First-principles data

Ta2NO7 [P-1] by r²SCAN+rVV10 => cell volume per atom 12.4 Å3/atom
Mn4Hg [I4/m] by r2SCAN => cell volume per atom 16.1 Å3/atom